Computed values

isomerization of the cyclic adsorbate cyclo[CCCH2CHCCCHCH]* to ring-opened CCH2CHCCCHCHC* on Ir(100) by RPBE//rev-vdW-DF2 (remark: not checked against measurements) -> Δ_rE for separately adsorbed species -0.77 eV